- interstitial O atom close to the interface between SiO$_2$ and 4H-SiC(11$\bar{2}$0), 0.0 Å into the amorphous SiO2 from interface 1, bonded to 3 Si at charge +2, bonded to 2 Si at charge -2: r2SCAN (remark: one site in one model; the defect moves or rebonds away from this site; the same calculation in HSE06 missed its lab check) effective correlation energy U (negative for negative-U behavior), charge state -1 -1.22 eV